We ran transition-state theory on r2SCAN+rVV10 on an isolated Co adatom on 2 ML of pseudomorphic Ta on Mo(110) (remark: not checked against measurements; functionals disagree on its spin; the added element's arrangement is assumed) and found that its k_hop per path along the easiest direction (T = 25 °C) is 260000 s⁻¹, its k_hop per path along the easiest direction (T = 100 °C) is 6.5e+06 s⁻¹, its k_hop per path along the easiest direction (T = 250 °C) is 2.5e+08 s⁻¹ and its k_hop per path along the easiest direction (T = 400 °C) is 1.9e+09 s⁻¹.